Li2Ga2GeS6 [Fdd2] / r²SCAN + SOC / valence spin splitting 0.00 meV / conduction spin splitting 0.00 meV